Computed values

compound; system; theory; bond length C-Si (at the defect, 64-site cell, one k-point) [Å]
GaAs (gallium arsenide); C-Si pair (C(As)–Si(Ga)), trigonal C_3v center, charge q = 0; HSE06 at r²SCAN's lattice; 1.913